First-principles data

CH3CH2CHC* on Si-terminated Mo3Si(110) / RPBE//rev-vdW-DF2 (remark: the same calculation in rev-vdW-DF2 missed its lab check) / formation energy (against CH4(g) and H2(g)): 4.38 eV
amorphous In-Zn oxide (In:Zn = 1:3), O atom (neighbours Zn at 1.98 Å (which has 4 O), In at 2.12 Å (5 O), In at 2.13 Å (5 O), In at 2.31 Å (6 O)), defect-free, quenched sample 2, 1 eV broadening, energy scale calibrated to ZnO's measured peak / r²SCAN with a full core hole (remark: not checked against measurements; a learned potential made the glass) / peak cross-section of the O K-edge absorption (1st of 4 peaks): 0.86 Mb / peak cross-section of the O K-edge absorption (2nd of 4 peaks): 0.84 Mb / peak cross-section of the O K-edge absorption (3rd of 4 peaks): 0.50 Mb / peak cross-section of the O K-edge absorption (4th of 4 peaks): 0.38 Mb
2H-WS2, C–vacancy defect pair (C_S–V_W), 2H structure, lattice parameters fixed at measured values, net charge 0 / r2SCAN / Bader charge of S (one atom 1.5 Å from the defect's centre): -0.19 e / Bader charge of S (one atom 2.2 Å from the defect's centre): -0.68 e / Bader charge of S (one atom 2.5 Å from the defect's centre, the lower in value of 2 sorts there): -0.65 e / Bader charge of S (one atom 2.5 Å from the defect's centre, the higher in value of 2 sorts there): -0.22 e / Bader charge of S (one atom 2.8 Å from the defect's centre): -0.21 e / Bader charge of W (mean over 2 atoms 3.0 Å from the defect's centre): 1.27 e
the reaction SiH2I* → SiHI* + H* on Si-terminated tetragonal WSi2(112) / r²SCAN+rVV10//rev-vdW-DF2 (remark: not checked against measurements) / reaction energy (each species adsorbed separately): -0.59 eV
rutile TiO2 with 1 Ge for Ti in 8 formula units, (110) film clamped to the lattice of MoO2, space group Cm, the ideal rutile cell's axes a ≤ b / PBEsol on r²SCAN+rVV10 geometries (remark: not checked against measurements; for one orientation of the dopants) / mean Born effective charge of Ti along a: 5.31 e / mean Born effective charge of Ti along b: 5.31 e / mean Born effective charge of Ti along c: 7.15 e / mean Born effective charge of Ge along a: 4.43 e / mean Born effective charge of Ge along b: 4.43 e / mean Born effective charge of Ge along c: 5.22 e
CuAu-I ordered InGaAs2 [P-4m2], Zr migration by the interstitial mechanism, an ordered alloy, path: the lowest for long-range travel within one plane, charge +2 / r2SCAN (remark: not checked against measurements) / lowest principal value of the saddle's elastic dipole less the ground state's orientation average (positive if it expands the crystal): -6.0 eV / middle principal value of the saddle's elastic dipole less the ground state's orientation average (positive if it expands the crystal): -3.2 eV / highest principal value of the saddle's elastic dipole less the ground state's orientation average (positive if it expands the crystal): -0.2 eV
polar orthorhombic Hf0.5Zr0.5O2 whose cation sites are 6.25% Gd and 3.12% Ti, with 1.56% of the O sites vacant to compensate, zero external stress, single Zr15Hf14Gd2TiO63 SQS cell, concerted ferroelectric switching by O migration across the cation layers via Pbcm / r²SCAN+rVV10 (remark: not checked against measurements) / switching barrier: 137.4 meV per formula unit / energy of the reversed state relative to the start, with the dopants left in place: 9.9 meV per formula unit / spontaneous polarization (half the charge switched along c): 67.4 μC/cm²
an isolated pair of neutral B and Sb atoms, lowest electronic state found, spin-unrestricted / scalar-relativistic Hartree-Fock (remark: unlike r2SCAN's) / net number of unpaired spins (0.125 Å apart): 2 / net number of unpaired spins (1.6 Å apart): 2 / net number of unpaired spins (2 Å apart): 0.00
Al vacancy on Al/Ti-terminated L10 TiAl(101), without surface reconstruction / RPBE (remark: the same calculation in r2SCAN missed its lab check on pure metals' adatoms; its lowest form is Ti vacancy plus Ti on Al's site; a lower path may exist; uses lower magnetic states in which it wasn't relaxed) / migration barrier (along [010]): 0.89 eV / activation energy of diffusion, formation plus migration (along [010], stoichiometric crystal at 300 °C): 2.25 eV / migration barrier counted from the lowest metastable state on its path (along [010]): 0.82 eV / migration barrier (across [010]): 2.82 eV / activation energy of diffusion, formation plus migration (across [010], stoichiometric crystal at 300 °C): 4.18 eV / migration barrier counted from the lowest metastable state on its path (across [010]): 2.75 eV
an O vacancy near the interface of SiO2 on the polar faces of GaN, 1.2 Å into the amorphous SiO2 from interface 1, the Ga face, (0001), of GaN against SiO2, at a site bonded to 1 Ga + 1 Si / TASK (remark: one site in one model; shallow levels aren't counted) / stable charge with the Fermi level at the VBM of GaN: 2 e / stable charge with the Fermi level at the CBM of GaN: 0.00 e
bare Mo(110), MoCl5 adsorbed on a full inhibitor layer of 1,3-dimethylimidazol-2-ylidene (bound by IMe → C5H7N2* + ½ H2; 2.6 per nm²), less one molecule per cell,, 1.54 nm² cell, gas at 10 Pa / transition-state theory on r²SCAN+rVV10 (remark: not checked against measurements; with estimated vibrations) / log10 of the equilibrium fractional coverage by the intact molecule, ignoring reactions (400 °C): 0.0
the gas-phase dissociation AlF3(OMe2) → AlF3 + Me2O / B2GP-PLYP-D3(BJ)//ωB97X-D3(BJ) (remark: not checked against measurements) / bond dissociation energy at 0 K: 1.54 eV